According to r2SCAN+rVV10, orthorhombic Ag4Te2SeS5 (Amm2) has an area-normalized exfoliation energy of 17.9 meV Å⁻², an E_exf of 51 meV atom⁻¹, an exfoliation energy E_exf referenced to a more stable stacking sequence of 22.3 meV Å⁻², a N(EF) of the monolayer of 0.22 per eV per atom and a work function of the layer of 4.85 eV.